Compound	Symmetry	System	Theory	Remark	Result	experiment
BiFeO3	P4mm	+2.4% uniaxial strain along [110]	r2SCAN meta-GGA	-	magnetic moment 0.00 Bohr magnetons per atom	BiFeO3 (perovskite): saturation moment per atom = 0.01 μB (in a saturating field, 5 K, weak ferromagnetism of canted antiferromagnet, epitaxial film, SQUID magnetometry)
W8Ta2Nb	C2/m	-	PET-MAD-S 1.6 (machine-learned potential)	without LO-TO splitting	highest Γ-point phonon frequency 222 cm-1	-
WTiN	P4/nmm	-	HSE03	-	lowest zone-center optical phonon frequency (negative if imaginary) 140.0 cm-1	-
Fe4Si3Ge3	C222	+1.5% uniaxial strain along [001]	HSE06 hybrid DFT	-	calculated lowest direct bandgap 0.785 eV	-